Calculated properties

At the DFT (r2SCAN) level, the (001) surface plane of KAuS₃ (#15) (t_film = 3.4 Å) shows a conduction band minimum below the vacuum level of 2.7 eV.
According to DFT (r2SCAN), CrIr₃Ru₂ (#38) has a mean Ir–neighbor distance (12 nearest neighbors) of 2.683 Å.
According to optB86b-vdW, neutral Va_Ru in V₅RuSi₂ (#115) (supercell of 32 atoms) has a N(E) within ~0.4 eV of EF of 0.805 states/eV per atom.
At the hybrid DFT (HSE06) level, the (0001) surface plane of RbMo₃Se₃ (#176) (t_film = 8.9 Å) shows a calculated band gap of 0.7 eV.